DFT results

compound, space group, system, functional, remark, result, measured
Y3Sc2SiTe5, C2/m, -, GGA-PBEsol, -, "near-Fermi-level density of states (DOS, window half-width ≈ 0.4 eV) 0.287 states/eV per atom; mixing energy relative to Sc5SiTe5 and Y5SiTe5 in the C2/m structure 17.10 meV per atom", -
Ti2MoWAg6Al6, Fmmm, -, GGA-PBEsol, -, longitudinal acoustic velocity (polycrystalline average) 4.774 km s⁻¹; polycrystalline transverse sound velocity 2.109 km s⁻¹; elastic-constant Debye temperature TD 281.8 K, -
trigonal ScInCrWO8, P3m1, -, HSE, -, optical absorption threshold at 10 per micron 3.448 eV; power reflection coefficient at 589 nm 11.10 %; n(589 nm) 1.999; k (589 nm) 0.000; n(193 nm) 2.366; k (193 nm) 1.145, -
Ti2Nb3N5, I4/mmm, "(110) surface, 6.5 Å film", r²SCAN, -, work function φ 2.82 eV, -
cotunnite-type MnF2, Pnma, "neutral F vacancy (3-fold site), 24-atom cell", GGA-PBEsol, not the ground state, calculated largest gap near EF 0.794 eV; calculated electronic gap between occupied and empty levels 0.000 eV, "undoped MnF2 (rutile, P42/mnm): band gap = 9.0 eV"
Cd8Se5Te3, P3m1, -, HSE, -, a 4.458 Å; length of lattice vector c 29.11 Å, -
orthorhombic Ti3TaPt2Al6, Imm2, -, HISS, -, "near-Fermi-level density of states (DOS, window half-width ≈ 0.4 eV) 0.387 states/eV per atom", -
Cu2P, Fm-3m, "(111) surface, 6.2 Å film", BLYP, -, work function φ 4.76 eV, -